DFT results

Task: estimate the r2SCAN+rVV10 result for orthorhombic Sr$_6$PdPt (Amm2, orthorhombic).
Answer: elastic constant (C11) 33.0 GPa, elastic constant (C12) 18.1 GPa, elastic constant (C13) 9.6 GPa, elastic constant (C22) 47.7 GPa, elastic constant (C23) 14.7 GPa and elastic constant (C33) 32.0 GPa

Q: What does r²SCAN give for BaMgPd2Zn2 (P-3m1)?
A: The elastic constant (C11) is 106 GPa, the elastic constant (C12) is 66.4 GPa, the elastic constant (C13) is 33.4 GPa, the elastic constant (C33) is 82.0 GPa, the elastic constant (C44) is 19.6 GPa and the elastic constant (C14) is 1.5 GPa.

Task: estimate the r²SCAN result for La2Y3 (R-3m).
Answer: elastic constant (C11) 68.7 GPa, elastic constant (C12) 17.5 GPa, elastic constant (C13) 10.7 GPa, elastic constant (C33) 68.8 GPa, elastic constant (C44) 21.5 GPa and elastic constant (C14) -11.8 GPa

Q: What does r²SCAN give for LaFeSn2 (P-1)?
A: The elastic constant (C45) is 1.3 GPa, the elastic constant (C46) is 1.8 GPa and the elastic constant (C56) is 1.3 GPa.

Q: What does r²SCAN give for triclinic NiCr$_5$S$_8$ (P-1, triclinic)?
A: The elastic constant (C24) is -9.4 GPa, the elastic constant (C25) is -4.9 GPa, the elastic constant (C26) is 1.4 GPa, the elastic constant (C34) is 3.3 GPa, the elastic constant (C35) is -11.0 GPa and the elastic constant (C36) is -0.4 GPa.

Q: What does r²SCAN give for VRh2Zn (Pmmm)?
A: The elastic constant (C11) is 264 GPa, the elastic constant (C12) is 174 GPa, the elastic constant (C13) is 203 GPa, the elastic constant (C22) is 302 GPa, the elastic constant (C23) is 178 GPa and the elastic constant (C33) is 266 GPa.

Task: estimate the r2SCAN+U result for triclinic NiNb$_2$O$_6$ (P-1, triclinic).
Answer: elastic constant (C24) -3.7 GPa, elastic constant (C25) -2.5 GPa, elastic constant (C26) -11.2 GPa, elastic constant (C34) 5.8 GPa, elastic constant (C35) -3.5 GPa and elastic constant (C36) -9.0 GPa

Task: estimate the r²SCAN result for monoclinic LaTiTa$_3$O$_{11}$ (C2, monoclinic).
Answer: elastic constant (C44) 93.7 GPa, elastic constant (C55) 91.4 GPa, elastic constant (C66) 33.7 GPa, elastic constant (C15) 7.5 GPa, elastic constant (C25) 7.2 GPa and elastic constant (C35) -3.6 GPa

Q: What does r²SCAN give for monoclinic ZnAl$_2$Se$_2$S$_2$ (Pm, monoclinic)?
A: The elastic constant (C11) is 94.2 GPa, the elastic constant (C12) is 17.1 GPa, the elastic constant (C13) is 20.4 GPa, the elastic constant (C22) is 108 GPa, the elastic constant (C23) is 23.9 GPa and the elastic constant (C33) is 73.0 GPa.

Task: estimate the r2SCAN+U result for orthorhombic Sr$_4$Y$_2$Cu$_4$Fe$_2$O$_{15}$ (Fmmm, orthorhombic).
Answer: elastic constant (C11) 248 GPa, elastic constant (C12) 130 GPa, elastic constant (C13) 68.3 GPa, elastic constant (C22) 277 GPa, elastic constant (C23) 81.9 GPa and elastic constant (C33) 204 GPa

Q: What does r2SCAN+rVV10 give for triclinic C$_7$H$_{14}$Cl$_2$N$_4$O$_2$Zn (P-1, triclinic)?
A: The elastic constant (C24) is -0.5 GPa, the elastic constant (C25) is 3.2 GPa, the elastic constant (C26) is -0.2 GPa, the elastic constant (C34) is 2.2 GPa, the elastic constant (C35) is 2.6 GPa and the elastic constant (C36) is -1.0 GPa.

Task: estimate the r²SCAN result for orthorhombic Y$_4$FeGe$_8$ (Pmm2, orthorhombic).
Answer: elastic constant (C44) 45.4 GPa, elastic constant (C55) 61.0 GPa and elastic constant (C66) 60.6 GPa

Task: estimate the r²SCAN result for Bi3VO7 (P-1).
Answer: elastic constant (C44) 34.0 GPa, elastic constant (C55) 23.8 GPa, elastic constant (C66) 31.0 GPa, elastic constant (C14) 10.3 GPa, elastic constant (C15) -10.3 GPa and elastic constant (C16) -5.4 GPa

Task: estimate the r2SCAN+rVV10 result for monoclinic C$_4$H$_{12}$F$_{10}$N$_2$Th$_2$ (P2$_1$/c, monoclinic).
Answer: elastic constant (C46) 1.8 GPa

Task: estimate the r²SCAN result for tetragonal Y$_2$PtAl$_8$ (P4/mmm, tetragonal).
Answer: elastic constant (C11) 202 GPa, elastic constant (C12) 29.7 GPa, elastic constant (C13) 47.6 GPa, elastic constant (C33) 188 GPa, elastic constant (C44) 67.7 GPa and elastic constant (C66) 58.3 GPa

Q: What does r²SCAN give for Ni9InSb2 (P4/mmm)?
A: The elastic constant (C11) is 279 GPa, the elastic constant (C12) is 136 GPa, the elastic constant (C13) is 140 GPa, the elastic constant (C33) is 272 GPa, the elastic constant (C44) is 99.1 GPa and the elastic constant (C66) is 93.9 GPa.

Task: estimate the r²SCAN result for orthorhombic Sc$_6$NiCu$_5$ (Cmmm, orthorhombic).
Answer: elastic constant (C44) 48.0 GPa, elastic constant (C55) 47.8 GPa and elastic constant (C66) 39.4 GPa

Task: estimate the r²SCAN result for orthorhombic KLi$_2$As (Pmmn, orthorhombic).
Answer: elastic constant (C11) 76.3 GPa, elastic constant (C12) 10.5 GPa, elastic constant (C13) 1.9 GPa, elastic constant (C22) 30.8 GPa, elastic constant (C23) 19.9 GPa and elastic constant (C33) 30.8 GPa

Q: What does r²SCAN give for orthorhombic ErOsB$_2$ (Pnma, orthorhombic)?
A: The elastic constant (C11) is 387 GPa, the elastic constant (C12) is 91.3 GPa, the elastic constant (C13) is 143 GPa, the elastic constant (C22) is 444 GPa, the elastic constant (C23) is 168 GPa and the elastic constant (C33) is 392 GPa.

Q: What does r2SCAN+U give for Fe5P6TeO24 (P1)?
A: The elastic constant (C45) is 0.0 GPa, the elastic constant (C46) is -6.5 GPa and the elastic constant (C56) is 1.7 GPa.

Q: What does r²SCAN give for orthorhombic CaRuO$_4$ (Pbcn, orthorhombic)?
A: The elastic constant (C11) is 130 GPa, the elastic constant (C12) is 48.5 GPa, the elastic constant (C13) is 78.4 GPa, the elastic constant (C22) is 102 GPa, the elastic constant (C23) is 102 GPa and the elastic constant (C33) is 153 GPa.

Task: estimate the r²SCAN result for cubic PtGaGe (F-43m, cubic).
Answer: elastic constant (C11) 159 GPa, elastic constant (C12) 120 GPa and elastic constant (C44) 27.2 GPa

Q: What does r²SCAN give for orthorhombic ReAl$_6$ (Cmcm, orthorhombic)?
A: The elastic constant (C44) is 71.9 GPa, the elastic constant (C55) is 66.4 GPa and the elastic constant (C66) is 82.3 GPa.

Q: What does r2SCAN+rVV10 give for triclinic PuC$_{10}$O$_2$N$_2$H$_{10}$Cl$_4$ (P-1, triclinic)?
A: The elastic constant (C11) is 25.2 GPa, the elastic constant (C12) is 18.0 GPa, the elastic constant (C13) is 16.6 GPa, the elastic constant (C22) is 35.0 GPa, the elastic constant (C23) is 21.5 GPa and the elastic constant (C33) is 22.9 GPa.

Task: estimate the r²SCAN result for monoclinic ZnAu$_2$F$_{12}$ (C2/c, monoclinic).
Answer: elastic constant (C44) 12.6 GPa, elastic constant (C55) 15.7 GPa, elastic constant (C66) 22.6 GPa, elastic constant (C15) 3.7 GPa, elastic constant (C25) -1.4 GPa and elastic constant (C35) 1.5 GPa

Q: What does r²SCAN give for cubic Laves phase GdMg$_2$?
A: The elastic constant (C11) is 67.4 GPa, the elastic constant (C12) is 29.9 GPa and the elastic constant (C44) is 27.3 GPa.

Q: What does r2SCAN+U give for Co(SO4)2 (P1)?
A: The elastic constant (C11) is 48.1 GPa, the elastic constant (C12) is 18.1 GPa, the elastic constant (C13) is 30.2 GPa, the elastic constant (C22) is 44.5 GPa, the elastic constant (C23) is 25.9 GPa and the elastic constant (C33) is 54.4 GPa.

Task: estimate the r2SCAN+rVV10 result for In2GeSe4 (C2/m).
Answer: elastic constant (C11) 78.8 GPa, elastic constant (C12) 39.1 GPa, elastic constant (C13) 36.2 GPa, elastic constant (C22) 92.8 GPa, elastic constant (C23) 24.9 GPa and elastic constant (C33) 103 GPa

Task: estimate the r²SCAN result for triclinic PbPt$_2$O$_4$ (P-1, triclinic).
Answer: elastic constant (C24) 9.9 GPa, elastic constant (C25) 2.9 GPa, elastic constant (C26) -0.6 GPa, elastic constant (C34) 32.4 GPa, elastic constant (C35) -3.5 GPa and elastic constant (C36) 0.1 GPa

Q: What does r²SCAN give for trigonal Zr$_4$Al$_2$CN (P-3m1, trigonal)?
A: The elastic constant (C11) is 267 GPa, the elastic constant (C12) is 62.3 GPa, the elastic constant (C13) is 89.6 GPa, the elastic constant (C33) is 239 GPa, the elastic constant (C44) is 108 GPa and the elastic constant (C14) is 0.4 GPa.

Q: What does r2SCAN+rVV10 give for C9H13EuN4O9 (P-1)?
A: The elastic constant (C24) is -6.3 GPa, the elastic constant (C25) is 1.5 GPa, the elastic constant (C26) is 16.5 GPa, the elastic constant (C34) is -13.9 GPa, the elastic constant (C35) is 13.8 GPa and the elastic constant (C36) is -3.3 GPa.

Q: What does r²SCAN give for monoclinic YSc$_2$ZrS$_4$ (P2/m, monoclinic)?
A: The elastic constant (C11) is 183 GPa, the elastic constant (C12) is 62.0 GPa, the elastic constant (C13) is 91.0 GPa, the elastic constant (C22) is 182 GPa, the elastic constant (C23) is 90.8 GPa and the elastic constant (C33) is 153 GPa.